First-principles data

| crystal | case | theory | remark | result |
|---|---|---|---|---|
| elementary step MoO(NH3)Cl4* → MoO(HCl)(NH2)Cl3* on β-Mo2N(001) with Mo/N termination | - | rev-vdW-DF2 | this method missed its lab check; the top lies below the separated reactants or products | activation barrier relative to the adsorbed reactant 1.72 eV |
| the reaction SiHF2* → SiF2* + H* on Mo(321) | - | optB88-vdW//rev-vdW-DF2 | the same calculation in rev-vdW-DF2 missed its lab check | activation barrier relative to the adsorbed reactant 0.17 eV |
| reaction Hf(N(CH3)2)(NH3)* → Hf(N(CH3)2)(NH2)* + H* on Hf/N-terminated HfN(100) | - | RPBE//rev-vdW-DF2 | the program warned about an electronic state; the barrier may be too low, as DFT didn't follow the whole path | activation barrier relative to the adsorbed reactant 0.26 eV |
| loss of one H atom from adsorbed WH2 to the W(110) surface, leaving WH* and H* | - | RPBE//rev-vdW-DF2 | - | activation barrier relative to the adsorbed reactant 0.59 eV |
| the reaction SiCl2* → SiCl* + Cl* on Si-terminated Mo3Si(110) | - | optB88-vdW//rev-vdW-DF2 | the same calculation in rev-vdW-DF2 missed its lab check | activation barrier relative to the adsorbed reactant 0.44 eV; transition-state energy relative to the gas-phase reactant -1.89 eV |
| the reaction Co(Cp)* → Co* + (Cp)* on Co/Si-terminated CoSi(100) | - | r2SCAN+rVV10//rev-vdW-DF2 | the same calculation in rev-vdW-DF2 missed its lab check; the energy of spin polarization is rev-vdW-DF2's; may be too high, as its change with spin is borrowed; a much lower path may exist; DFT didn't follow the whole path; the slab's lower magnetic state isn't used | activation barrier relative to the adsorbed reactant 2.58 eV |
| the reaction Ru(C2H5)Cp(CO)2* → Ru(cyclo[CCHCHCHCH])(C2H5)(CO)2* + H* on Ru(0001) precovered with 3.8 NH per nm² | 1.59 nm² cell | optB88-vdW//rev-vdW-DF2 | the same calculation in rev-vdW-DF2 missed its lab check on clean surfaces' barriers; the barrier may be too high, as the path starts above the reactants' lowest state | activation barrier relative to the adsorbed reactant 0.65 eV; transition-state energy relative to the gas-phase reactant -1.60 eV; change in apparent activation energy relative to the clean surface, both measured from the gas phase 0.74 eV |
| surface reaction SiH3SiH2SiH2_ads → SiH2SiH2_ads + SiH3_ads on NbSi2(10-12), Si termination | - | rev-vdW-DF2 | this method missed its lab check | activation barrier relative to the adsorbed reactant 0.23 eV |